Task: estimate the TASK result for an O vacancy near the interface of Al2O3 on In-terminated InP(001) (3.5 Å into the amorphous Al2O3 from interface 1, the upper cation-terminated (001) face of InP against Al2O3, at a site bonded to 3 Al) (remark: one site in one model; shallow levels aren't counted; includes a wider rearrangement of the stack; a lower structure may be missing).
Answer: stable charge state at the VBM of InP 2 e and charge state with the lowest formation energy for E_F at the CBM of InP 0.00 e